Simulation summary

Co_C in 3C-silicon carbide [F-43m] (1×10²⁰ defects per cm³, +2 charge state, spin 1/2, Co relaxed to an interstitial-like position next to its vacated site, excluding scattering by free carriers) was studied in PBEsol (partly with r2SCAN force constants) + T-matrix and Boltzmann transport (remark: the same calculation in r2SCAN missed its lab check on dopants that give free carriers; the defect's scattering is probably a little low; leaves out scattering by the defect's spin or reorientation; may not be converged in the phonon mesh; from a small supercell, whose images affect the defect strongly; the force constants are rough; sensitive to a small gap between the defect's levels), where its κ_lat at 300 K with the defect modeled as a pure force-constant perturbation equals 178 W/m·K.